Calculated properties

r2SCAN meta-GGA gives a neutral B interstitial in Nb7Au in P4/mmm (32-atom cell) a max. displacement of host atoms of 0.424 angstrom. r2SCAN meta-GGA predicts that a neutral O interstitial in LiAcSbH in P3m1 (32-atom cell) has a max. displacement of host atoms of 0.938 angstrom.